| compound | method | remark | reaction threshold energy from thermochemistry at 0 K [eV] |
|---|---|---|---|
| gas-phase dissociative electron attachment e⁻ + MoCl(OEt) → Mo(OEt)⁻ + Cl | ωB97M-V//ωB97X-D3(BJ) | not checked against measurements | 3.61 |